rev-vdW-DF2 run on the reaction Ru(C6H6)* + O* → Ru* + cyclo[CH(O)CHCHCHCHCH]* on Ru(0001) (remark: this method puts whole depositions too far uphill) finished: reaction energy relative to isolated adsorbed species, without coadsorbate interactions = 0.93 eV
rev-vdW-DF2 run on formation of CH₃C(O)CHC(CH₂)O* + OH* from acac* + O* on the Rh(111) facet, acac: acetylacetonate (remark: not checked against measurements) finished: reaction energy relative to isolated adsorbed species, without coadsorbate interactions = 0.00 eV
rev-vdW-DF2 run on reaction Mo(cyclo[CCHCHCHCH])(Cp)* → Mo(Cp)* + cyclo[CCHCHCHCH]* on Mo(110) (remark: this method puts whole depositions too far uphill) finished: reaction energy relative to isolated adsorbed species, without coadsorbate interactions = 0.20 eV
r2SCAN+rVV10 run on bare W(110) slab, reaction [C5H14NSi]* + HfI4 → I* + [C5H14NSi]HfI3* at a full inhibitor layer of (dimethylamino)trimethylsilane (bound by SiMe3(NMe2) → SiC5H14N* + ½ H2; 2.0 per nm²), in-plane cell area 1.48 nm² (remark: not checked against measurements) finished: energy of the adsorbed products relative to the separated reactants = -0.56 eV
RPBE//r2SCAN+rVV10 run on bare C54-TiSi2(001), etch step XeF2(g) → 2 F (each on 1 Ti) + Xe (on 1 Ti) (XeF2 breaking its Xe-F bond), 1.57 nm² slab cell (remark: not checked against measurements; its electronic state is in doubt; the surface is metastable, as it has a lower form) finished: reaction energy with the separated reactants as the zero of energy = -7.32 eV
ωB97M-V//r2SCAN+rVV10 run on amorphous HfO₂ surface bearing 6.7 OH groups per nm², reaction O-H* + Ru(PhEt)(Et-chd) → O-Ru(Et-chd)(PhEt·H)* (Ru(PhEt)(Et-chd) = (1-ethyl-1,4-cyclohexadiene)(ethylbenzene)ruthenium), in-plane cell area 1.19 nm² (remark: not checked against measurements; one patch of a glass that a learned potential made) finished: energy of the adsorbed products relative to the separated reactants, with surface annealing = -0.36 eV
RPBE//rev-vdW-DF2 run on reaction EtCpH* → (EtCp)* + H* on Ru/Si-terminated CsCl-type RuSi(110), EtCpH: 1-ethylcyclopentadiene (remark: not checked against measurements) finished: reaction energy relative to isolated adsorbed species, without coadsorbate interactions = 0.28 eV
r2SCAN+rVV10//rev-vdW-DF2 run on surface reaction Al(CH₃)₃* + TiBr₄* → Al(CH₃)₃Br* + TiBr₃* on the Al-terminated γ-TiAl(110) surface (remark: this method puts whole depositions too far uphill; the energy of spin polarization is rev-vdW-DF2's; the slab's lower magnetic state isn't used) finished: reaction energy relative to isolated adsorbed species, without coadsorbate interactions = 0.74 eV
RPBE//rev-vdW-DF2 run on reaction SiHOH* → OH* + SiH* on Mo/Si-terminated tetragonal MoSi2(110) (remark: not checked against measurements) finished: reaction energy relative to isolated adsorbed species, without coadsorbate interactions = 0.31 eV
optB88-vdW//rev-vdW-DF2 run on CH₂CHCCH₂ + O → CH₂CCHCH + OH reaction with all species adsorbed on Ir(111) (remark: not checked against measurements) finished: reaction energy relative to isolated adsorbed species, without coadsorbate interactions = 0.38 eV
RPBE//rev-vdW-DF2 run on the reaction SiHBr* → SiBr* + H* on Si-terminated tetragonal WSi2(112) (remark: not checked against measurements; the surface itself rearranges) finished: reaction energy relative to isolated adsorbed species, without coadsorbate interactions = -0.25 eV
optB88-vdW//rev-vdW-DF2 run on CH₃CHCH₂* → CH₃CHCH* + H* on the Al-terminated RuAl(100) surface (remark: not checked against measurements) finished: reaction energy relative to isolated adsorbed species, without coadsorbate interactions = 0.41 eV
rev-vdW-DF2//r2SCAN+rVV10 run on amorphous SiO₂ surface bearing 4.1 OH groups per nm², reaction O-[C3H9Si]* + Ir(acac)3 → O-Ir(acac)2* + [C3H9Si]acac (Ir(acac)3 = tris(acetylacetonato)iridium) at a full inhibitor layer of (dimethylamino)trimethylsilane (bound by SiMe3(NMe2) + H* → SiC3H9* + C2H7N; 2.8 per nm²), less one molecule per cell,, in-plane cell area 1.45 nm² (remark: not checked against measurements; one patch of a glass that a learned potential made; the slab has a lower form) finished: energy of the adsorbed products relative to the separated reactants = 1.93 eV, energy of the separated products relative to the separated reactants = 2.38 eV
rev-vdW-DF2 on r2SCAN+rVV10 geometries run on glassy Si₄O₅N₂, reaction Si-O + H2O → Si-OH + H-O of one molecule with one Si-O bond, site selected for a low-energy activated complex, Si–O distance 1.64 Å, first shell of 3 O and 1 N for the attacked Si and 2 Si for the leaving O, Si–O–Si = 94° (remark: the same calculation in r2SCAN+rVV10 missed its lab check on reaction energies; a learned potential made the glass) finished: reaction energy ΔE referenced to the isolated molecule and the bare glass, negative if favorable = -0.69 eV
RPBE//rev-vdW-DF2 run on the reaction H2* → 2 H* on Al/Ni-terminated NiAl(110) precovered with 8.5 O per nm², 0.94 nm² cell (remark: not checked against measurements) finished: reaction energy relative to isolated adsorbed species, without coadsorbate interactions = 0.29 eV
rev-vdW-DF2 run on reaction MoF₆* + Si* → MoF₅* + SiF* on Si-terminated Mo₅Si₃(110) (remark: this method puts whole depositions too far uphill) finished: reaction energy relative to isolated adsorbed species, without coadsorbate interactions = -1.90 eV
rev-vdW-DF2//r2SCAN+rVV10 run on Si(100)-2×1:H, with a single H on every dimer atom, reaction SiH4 → SiH3* + H* (opening one of the surface's Si-Si bonds), in-plane cell area 1.18 nm² (remark: not checked against measurements) finished: energy of the adsorbed products relative to the separated reactants = -0.21 eV
HSE06-D3(BJ)//r2SCAN+rVV10 run on Ge(100)-(2×1), with one H on each dimer atom, reaction Ge-H* + SiH2Cl2 → Ge-SiH2Cl* + HCl, 1.28 nm² cell (remark: not checked against measurements) finished: energy of the adsorbed products relative to the separated reactants = 0.06 eV, energy of the separated products relative to the separated reactants = 0.31 eV, product desorption energy = 0.26 eV
optB88-vdW//rev-vdW-DF2 run on reaction dmap* + H2O* → Hdmap* + OH* on Ni(111), Hdmap: 1-dimethylamino-2-propanol, dmap: 1-dimethylamino-2-propoxide (remark: not checked against measurements) finished: reaction energy relative to isolated adsorbed species, without coadsorbate interactions = 0.37 eV
RPBE//rev-vdW-DF2 run on CH₂CHC dissociation into CH₂ and CHC on the Si-terminated (011) surface of PtSi (lattice axes b < a < c) (remark: not checked against measurements) finished: reaction energy relative to isolated adsorbed species, without coadsorbate interactions = 0.62 eV
optB88-vdW//rev-vdW-DF2 run on SiF₄* → SiF₃* + F* on the Si-terminated TaSi₂(101̄2) surface (remark: not checked against measurements) finished: reaction energy relative to isolated adsorbed species, without coadsorbate interactions = -0.25 eV
r2SCAN+rVV10 run on bare β-phase Si₃N₄ (0001) surface, reaction HfCl4 → HfCl3* + Cl* (dissociative adsorption), in-plane supercell area 1.50 nm² (remark: not checked against measurements) finished: energy change from the separated reactants to the product, at the best site located = -6.21 eV
RPBE//rev-vdW-DF2 run on surface dissociation step SiH₃* + * → SiH₂* + H* on Co/Si-terminated CoSi(100) (remark: not checked against measurements) finished: reaction energy relative to isolated adsorbed species, without coadsorbate interactions = 0.06 eV
optB88-vdW//rev-vdW-DF2 run on the reaction Al(N(CH3)2)Cl* → Al(N(CH3)2)* + Cl* on Al/Co-terminated CoAl(110) (remark: this method puts whole depositions too far uphill) finished: reaction energy relative to isolated adsorbed species, without coadsorbate interactions = 0.15 eV
RPBE//rev-vdW-DF2 run on reaction SiN(C(CH3)(NCH(CH3)2))(CH(CH3)2)* → iPr-amd* + Si* on Co(0001), iPr-amd: N,N'-diisopropylacetamidinate (remark: not checked against measurements) finished: reaction energy relative to isolated adsorbed species, without coadsorbate interactions = 0.81 eV
optB88-vdW//rev-vdW-DF2 run on reaction Mo((CH3)3CN)2(N(CH3)2)(NH2)* → Mo((CH3)3CN)2(N(CH3)2)* + NH2* on Mo/N-terminated β-Mo2N(001) (remark: this method puts whole depositions too far uphill; the program warned about an electronic state) finished: reaction energy relative to isolated adsorbed species, without coadsorbate interactions = 0.58 eV
RPBE//rev-vdW-DF2 run on the reaction acac* → CH3C(O)CC(CH3)O* + H* on Al/Rh-terminated RhAl(110), acac: acetylacetonate (remark: not checked against measurements) finished: reaction energy relative to isolated adsorbed species, without coadsorbate interactions = -0.39 eV
rev-vdW-DF2//r2SCAN+rVV10 run on bare Cu(111), reaction [C2H5S]* + HfCl4 → Cl* + [C2H5S]HfCl3 at a full inhibitor layer of ethanethiol (bound by EtSH → C2H5S* + ½ H2; 6.1 per nm²), 1.48 nm² cell (remark: not checked against measurements; the separated products may be too high) finished: energy of the separated products relative to the separated reactants = 0.68 eV
r2SCAN+rVV10//rev-vdW-DF2 run on reaction Ni(CH2CHCH)* → Ni* + CH2CHCH* on Ni-terminated δ-Ni2Si(100) (axes b < a < c) (remark: this method puts whole depositions too far uphill) finished: reaction energy relative to isolated adsorbed species, without coadsorbate interactions = 0.24 eV